First-principles data

r²SCAN gives Fe-doped Σ19 (116)[1$\bar{1}$0] symmetric tilt grain boundary in bcc Mo (substitutional at the most compressed Mo site, one solute per 0.61 nm²) (remark: this method missed its lab check) a solute binding energy relative to a substitutional site in bulk Mo, negative if bound of -1.01 eV.